DFT results

amorphous gallium zinc oxide (1:5 Ga:Zn) with one O replaced by N, charge 0, with N bonded to Ga at 1.86 Å, Zn at 1.93 Å, Zn at 2.02 Å, Zn at 2.08 Å | r2SCAN (remark: a learned potential made the glass) | QTAIM charge of that N atom -1.25 e
N occupying the oxygen site in amorphous 10:1:1 In-Ga-Zn oxide, charge 0, with N bonded to In at 2.13 Å, Zn at 2.17 Å, In at 2.21 Å, In at 2.32 Å | r2SCAN (remark: a learned potential made the glass) | QTAIM charge of that N atom -1.19 e
N occupying the oxygen site in amorphous 4:1:1 In-Ga-Zn oxide, charge 0, with N bonded to In at 2.14 Å, In at 2.17 Å, In at 2.19 Å | r2SCAN (remark: a learned potential made the glass) | QTAIM charge of that N atom -1.09 e
N occupying the oxygen site in amorphous 3:1:1 In-Ga-Zn oxide, charge 0, with N bonded to In at 2.07 Å, In at 2.10 Å, In at 2.14 Å | r2SCAN (remark: a learned potential made the glass) | QTAIM charge of that N atom -1.11 e
amorphous indium zinc oxide (1:2 In:Zn) with one O replaced by N, charge 0, with N bonded to Zn at 1.92 Å, Zn at 2.00 Å, Zn at 2.06 Å, Zn at 2.11 Å, Zn at 2.19 Å | r2SCAN (remark: a learned potential made the glass) | QTAIM charge of that N atom -1.29 e
N on O's site in amorphous In-Zn oxide (In:Zn = 1:1), charge 0, with N bonded to Zn at 1.90 Å, Zn at 2.03 Å, Zn at 2.06 Å, In at 2.22 Å | r2SCAN (remark: a learned potential made the glass) | QTAIM charge of that N atom -1.24 e
N on O's site in amorphous In-Ga-Zn oxide (In:Ga:Zn = 1:4:1), charge 0, with N bonded to Ga at 2.02 Å, Ga at 2.07 Å, In at 2.26 Å | r2SCAN (remark: a learned potential made the glass) | QTAIM charge of that N atom -1.16 e
N occupying the oxygen site in amorphous 1:1:4 In-Ga-Zn oxide, charge 0, with N bonded to Zn at 1.91 Å, Zn at 1.93 Å, In at 2.13 Å | r2SCAN (remark: a learned potential made the glass) | QTAIM charge of that N atom -1.12 e
N on O's site in amorphous In-Ga-Zn oxide (In:Ga:Zn = 5:1:6), charge 0, with N bonded to Zn at 1.84 Å, Ga at 1.87 Å, In at 2.10 Å | r2SCAN (remark: a learned potential made the glass) | QTAIM charge of that N atom -1.14 e
N on O's site in amorphous In2O3, charge 0, with N bonded to In at 2.09 Å, In at 2.10 Å, In at 2.23 Å, In at 2.35 Å | r2SCAN (remark: a learned potential made the glass) | QTAIM charge of that N atom -1.21 e
N occupying the oxygen site in amorphous 5:1:3 In-Ga-Zn oxide, charge 0, with N bonded to Ga at 1.90 Å, Zn at 1.91 Å, Zn at 1.93 Å | r2SCAN (remark: a learned potential made the glass) | QTAIM charge of that N atom -1.17 e
N occupying the oxygen site in amorphous 2:2:1 In-Ga-Zn oxide, charge 0, with N bonded to Zn at 1.92 Å, In at 2.15 Å, In at 2.27 Å, In at 2.31 Å | r2SCAN (remark: a learned potential made the glass) | QTAIM charge of that N atom -1.22 e
amorphous indium zinc oxide (5:1 In:Zn) with one O replaced by N, charge 0, with N bonded to Zn at 1.93 Å, In at 2.15 Å, In at 2.21 Å | r2SCAN (remark: a learned potential made the glass) | QTAIM charge of that N atom -1.12 e
N on O's site in amorphous InGaZnO4 (cooled at 270 K/ps), charge 0, with N bonded to Ga at 1.87 Å, In at 2.10 Å, In at 2.19 Å | r2SCAN (remark: a learned potential made the glass) | QTAIM charge of that N atom -1.17 e